Simulation summary

crystal & symmetry & case & experiment & method & remark & result \\
\hline
AuCu$_3$O$_2$ & R$\bar{3}$m, rhombohedral & - & - & PBEsol & - & mean atomic volume 13.8 Å3/atom \\
Cu$_4$SiCS$_6$ & C2, monoclinic & - & - & r2SCAN+D4 & doubtful: it includes the strain energy of another functional's geometry & formation enthalpy -0.23 eV atom⁻¹ \\
rock-salt TmN & - & - & - & SCAN & - & mean density of states in a window of roughly ±0.2 eV centred on E$_F$ 2.192 states/eV per atom; average Fermi velocity 1.053 10⁵ m/s; spin polarization near the Fermi level -98.42 %; largest on-site spin moment 1.789 μ_B \\
Ga$_3$AsSb$_2$ & I$\bar{4}$m2, tetragonal & - & - & r2SCAN+D3(BJ)-ATM & - & G$_{VRH}$ 38.32 GPa; aggregate Young's modulus Y (VRH) 94.91 GPa; C$_{11}$ 118.2 GPa; C$_{12}$ 20.69 GPa; C$_{13}$ 42.48 GPa \\
Zr3GeSn2 & Cm & - & - & r2SCAN & - & average distance from the Zr site to its 4 nearest neighbors 2.892 angstrom \\
In$_3$GaP$_3$As & Ima2, orthorhombic & - & - & PBE & - & mean atomic volume 25.7 Å3/atom \\
alpha-BiB$_3$O$_6$ & - & uniaxial strain ε = -2.4% along [001] & - & PBEsol & - & strain energy per atom 3.122 meV/atom; uniaxial tensile stress (negative in compression) -2.974 GPa \\
Ti$_2$RuFeO$_6$ & R3, rhombohedral & 1.5 GPa & - & PBEsol & - & a 4.769 angstrom; c lattice constant 14.49 angstrom; calculated density 6.088 g/cm³; mean nearest-neighbor separation 1.930 angstrom; minimum first-shell distance around Ti 1.924 angstrom; maximum first-shell bond length around titanium 2.054 angstrom \\
HfNi5 & F-43m & - & - & PBE & doubtful & magnetization M 0.07 Bohr magnetons per atom \\
cuprite Cu$_2$O & - & uniaxial strain ε = +3% along [111] & unstrained Cu2O (Pn-3m): band gap = 2.1 eV (direct) & mBJ & - & calculated minimum direct band gap 0.760 eV \\
InGaN2 & P4/mmm & on the lattice of InScN2 & - & PBEsol & doubtful & mean density of states in a window of roughly ±0.2 eV centred on E$_F$ 0.140 states/eV per atom \\
Nb5MoN6 & Amm2 & - & - & PET-OMAD-S (machine-learned potential) & - & G$_{VRH}$ 170.1 GPa; aggregate Young's modulus Y (VRH) 429.7 GPa \\
Pd$_3$Cu & Pmmm, orthorhombic & - & - & EAM (force field) & - & minimum optical phonon frequency ω$_{min}$ at the Γ point (imaginary modes negative) 88.07 cm-1 \\
TiCo$_6$Ge$_6$ & P6/mmm, hexagonal & +1% (11$\bar{2}$0) biaxial strain & - & MACE-MPA-0 (machine-learned potential) & - & strain energy per atom 2.824 meV/atom; average in-plane stress (tensile positive) 3.379 GPa \\
YSc$_2$N$_3$ & P$\bar{3}$m1, trigonal & - & - & PBEsol & doubtful: it includes the strain energy of another functional's geometry & formation enthalpy -2.21 eV atom⁻¹ \\
ScGaAl$_2$N$_4$ & Pm, monoclinic & - & - & PBE & doubtful & directionally averaged hole effective mass (harmonic mean) 1.562 mₑ \\
Ge$_2$TeSe & R3m, rhombohedral & -3% biaxial strain in (0001), no Poisson relaxation & - & CHGNet 0.3.0 (machine-learned potential) & - & strain energy per atom 8.892 meV/atom; average in-plane stress (tensile positive) -2.133 GPa \\
Nb5MoC3B3 & P3m1 & at 7.5 GPa & - & MS2 & - & mean density of states in a window of roughly ±0.4 eV centred on E$_F$ 0.413 states/eV per atom \\
Co2In & P63/mmc & at 16 GPa & - & PBEsol & - & magnetization M 0.66 Bohr magnetons per atom \\
Li3WBr6 & Fm-3m & - & - & PBEsol & - & formation enthalpy -0.83 eV atom⁻¹ \\
Ge$_2$STe & R3m, rhombohedral & +1.5% biaxial strain in (10$\bar{1}$0), no Poisson relaxation & - & PBEsol & - & strain energy per atom 3.105 meV/atom; average in-plane stress (tensile positive) 1.615 GPa \\
Ta5CrC3N3 & Imm2 & - & - & PET-OMat-S (machine-learned potential) & without LO-TO splitting & maximum zone-center phonon frequency (no LO-TO splitting) 754 cm-1 \\
Ge$_7$C & C2/m, monoclinic & +0.75% (001) biaxial strain & - & PBEsol & - & a 12.64 angstrom; unit cell dimension b 7.699 angstrom; c lattice constant 9.068 angstrom; calculated density 5.386 g/cm³; mean nearest-neighbor separation 2.186 angstrom; minimum first-shell distance around C 2.042 angstrom \\
Ga$_2$PSb & P$\bar{4}$m2, tetragonal & - & - & PET-OMAD-S (machine-learned potential) & - & G$_{VRH}$ 34.17 GPa; aggregate Young's modulus Y (VRH) 86.40 GPa; C$_{11}$ 115.8 GPa; C$_{12}$ 21.92 GPa; C$_{13}$ 45.73 GPa; C$_{33}$ 91.72 GPa \\